crystal & symmetry & case & theory & remark & result \\
\hline
InZn$_{2}$LaMg & I$\bar{4}$m2, tetragonal & - & r2SCAN & - & near-Fermi-level density of states (DOS, window half-width ≈ 0.2 eV) 0.513 states/eV per atom; free-carrier plasma energy averaged over all directions 4.521 eV; intraband plasma energy for polarisation parallel to the basal plane 4.466 eV; ω$_{p}$ ∥ c 4.628 eV; mean ρ$_{0}$ × λ over crystal directions 15.85 10⁻¹⁶ Ω m²; ρλ perpendicular to the c-axis 16.17 10⁻¹⁶ Ω m² \\
Al$_{3}$GaSc$_{2}$ & R$\bar{3}$m, rhombohedral & - & WC+SOC & - & near-Fermi-level density of states (DOS, window half-width ≈ 0.2 eV) 0.581 states/eV per atom \\
Ni$_{4}$PdSr & P$\bar{6}$m2, hexagonal & - & MS-PBEl & - & near-Fermi-level density of states (DOS, window half-width ≈ 0.2 eV) 0.785 states/eV per atom; spin polarization near E$_{F}$ -63.69 %; largest single-site spin moment (m$_{max}$) 0.657 Bohr magnetons \\
AlCu$_{2}$Mo & P6$_{3}$/mmc, hexagonal & - & r²SCAN+D3(BJ)-ATM & - & near-Fermi-level density of states (DOS, window half-width ≈ 0.2 eV) 0.549 states/eV per atom; spin polarization near E$_{F}$ 49.47 %; largest single-site spin moment (m$_{max}$) 1.086 Bohr magnetons \\
In$_{2}$Zn$_{2}$NiPdTi$_{2}$ & P$\bar{4}$m2, tetragonal & with the lattice vectors of Zr$_{2}$PdNiZn$_{2}$In$_{2}$ & HISS & - & near-Fermi-level density of states (DOS, window half-width ≈ 0.2 eV) 0.358 states/eV per atom \\
MoHfTi$_{2}$C$_{4}$ & P2/m, monoclinic & with the lattice vectors of Ti$_{2}$WMoC$_{4}$ & r2SCAN & - & near-Fermi-level density of states (DOS, window half-width ≈ 0.2 eV) 0.333 states/eV per atom \\
Mo2TiSe6 & C2/m & - & rev-vdW-DF2 & doubtful & near-Fermi-level density of states (DOS, window half-width ≈ 0.2 eV) 0.282 states/eV per atom \\
TiWS$_{2}$Se$_{2}$ & R3m, rhombohedral & with the lattice vectors of WSnS$_{2}$Se$_{2}$ & rev-vdW-DF2 & - & near-Fermi-level density of states (DOS, window half-width ≈ 0.2 eV) 0.425 states/eV per atom \\
Sn$_{2}$NiAuPd & P3m1, trigonal & - & MS-PBEl & - & near-Fermi-level density of states (DOS, window half-width ≈ 0.2 eV) 0.399 states/eV per atom \\
Al$_{4}$GaInPd$_{4}$ & C2/m, monoclinic & - & optB88-vdW & - & near-Fermi-level density of states (DOS, window half-width ≈ 0.2 eV) 0.257 states/eV per atom \\
Ga$_{3}$Nb & I4/mmm, tetragonal & uniaxial [001] strain of +1.6%, laterally clamped & HSEsol & - & near-Fermi-level density of states (DOS, window half-width ≈ 0.2 eV) 0.102 states/eV per atom; total energy per atom referenced to zero strain 3.608 meV per atom; σ (uniaxial, tension positive) 4.630 GPa \\
trigonal Zr2SSeTe2 & P3m1, trigonal & uniaxial [11-20] strain of +1% & vdW-DF3-opt2 & - & near-Fermi-level density of states (DOS, window half-width ≈ 0.2 eV) 0.248 states/eV per atom; total energy per atom referenced to zero strain 0.610 meV per atom; σ (uniaxial, tension positive) 0.793 GPa \\